First-principles data

- interstitial F in the Σ5 (210)[001] symmetric tilt GB of the L1_2 phase Al3Sc, areal solute density 1/1.12 nm⁻²: r²SCAN (remark: not checked against measurements) minimum segregation energy over all sites, referenced to an interstitial site in bulk Al3Sc (negative = attractive) -1.07 eV